BaIr4In6, (001) film, slab thickness of about 10 Å, indexed in the ordered cell, In atoms nearest the surface replaced with Al | r2SCAN | work function: 3.79 eV
Hf4TiZn5 [P4/mmm], (101) surface, 12.6 Å film | HSE06 (remark: doubtful) | work function: 3.90 eV
CsRbPtC2 [P3m1], (11-20) surface, 5.5 Å film | rev-vdW-DF2 | theoretical smallest direct gap: 1.031 eV
Nb3Mo4 [R3m], V(Nb)^{0} defect (site 2 of 3), in the molybdenum-rich limit, using a cell of 28 atoms | MS-B86bl (remark: doubtful: it includes the strain energy of another functional's geometry) | formation energy: 3.50 eV
ScPd3Au3 [R-3] | LDA | density of states within about 0.4 eV of the Fermi level: 0.483 states/eV per atom
Ru2Si [C2/m], (100) surface, 19.4 Å film | r2SCAN | theoretical band gap: 0.00 eV
Pd3As [P1], Si(As) defect, site fraction 1/8 | r2SCAN-L (remark: doubtful: it includes the strain energy of another functional's geometry) | substitution energy: -0.79 eV
PtAgO2 [P2/m] | PBEsol | volume: 13.4 Å³/atom